## Cu8Zn2Ga [Immm]
DFT-r2SCAN results
magnitude of e²qQ/h at the Ga site: 9.25 MHz
highest nuclear quadrupole resonance frequency of gallium: 4.84 MHz

## Ba$_{3}$LaRhO$_{6}$ [R-3c]
DFT-r2SCAN results
magnitude of e²qQ/h at the O site: 5.51 MHz
highest nuclear quadrupole resonance frequency of oxygen: 1.64 MHz

## HfIrCu [Cmcm]
DFT-r2SCAN results
magnitude of e²qQ/h at the Cu site: 25.9 MHz
highest nuclear quadrupole resonance frequency of copper: 13.0 MHz

## Rb$_{3}$HCl$_{2}$ [P-3m1]
r2SCAN+rVV10 results
magnitude of e²qQ/h at the Cl site: 0.904 MHz
highest nuclear quadrupole resonance frequency of chlorine: 0.452 MHz

## Mg2InSn [P4/mmm]
DFT-r2SCAN results
magnitude of e²qQ/h at the In site: 103 MHz
highest nuclear quadrupole resonance frequency of indium: 17.2 MHz
zz component of the Sn electric-field-gradient tensor in its principal axis system: -10.2 ×10²¹ V/m²
EFG asymmetry parameter η at the Sn site: 0.00

## K3Sc2HfTe6 [C2/m]
r2SCAN+rVV10 results
magnitude of e²qQ/h at the Hf site: 277 MHz
highest nuclear quadrupole resonance frequency of hafnium: 59.4 MHz

## double perovskite Sr$_{2}$MnUO$_{6}$
r2SCAN+U results
magnitude of e²qQ/h at the Mn site: 4.08 MHz
highest nuclear quadrupole resonance frequency of manganese: 1.12 MHz

## NbNiP [Pnma]
DFT-r2SCAN results
magnitude of e²qQ/h at the Ni site: 6.52 MHz
highest nuclear quadrupole resonance frequency of nickel: 3.30 MHz
zz component of the P electric-field-gradient tensor in its principal axis system: 2.89 ×10²¹ V/m²
EFG asymmetry parameter η at the P site: 0.12

## CsUTe$_{2}$Cl [P2$_{1}$/m]
r2SCAN+rVV10 results
magnitude of e²qQ/h at the Cl site: 6.05 MHz
highest nuclear quadrupole resonance frequency of chlorine: 3.33 MHz

## BaCa$_{2}$LaNi [P4/mmm]
DFT-r2SCAN results
magnitude of e²qQ/h at the Ca site: 4.62 MHz
highest nuclear quadrupole resonance frequency of calcium: 0.988 MHz
zz component of the La electric-field-gradient tensor in its principal axis system: -2.45 ×10²¹ V/m²
EFG asymmetry parameter η at the La site: 0.00
magnitude of e²qQ/h at the La site: 12.2 MHz
highest nuclear quadrupole resonance frequency of lanthanum: 2.61 MHz

## Hf$_{3}$Ni$_{4}$Bi$_{2}$Sb$_{2}$ [I-42m]
DFT-r2SCAN results
magnitude of e²qQ/h at the Bi site: 247 MHz
highest nuclear quadrupole resonance frequency of bismuth: 40.8 MHz
zz component of the Sb electric-field-gradient tensor in its principal axis system: 5.09 ×10²¹ V/m²
EFG asymmetry parameter η at the Sb site: 0.74
magnitude of e²qQ/h at the Sb site: 66.8 MHz
highest nuclear quadrupole resonance frequency of antimony: 18.4 MHz

## KCoC$_{4}$O$_{4}$ [C2/c]
DFT-r2SCAN results
magnitude of e²qQ/h at the Co site: 9.95 MHz
highest nuclear quadrupole resonance frequency of cobalt: 2.07 MHz